Calculated properties

rev-vdW-DF2 gives the dissociation of adsorbed SiH3N(CH3)2 into adsorbed N(CH3)2 and SiH3 on the Si-terminated CoSi2(111) surface precovered with 16.1 silicon atoms per nm² (lateral cell area: 1.12 nm²) a TS N···Si distance (bond cleavage) of 2.34 Å, a magnitude of the imaginary vibrational wavenumber at the saddle point, slab kept rigid of 220 1/cm, a net QTAIM charge on the adsorbate in the transition state of -0.41 e and a ΔZPE‡ (forward) of -0.06 eV.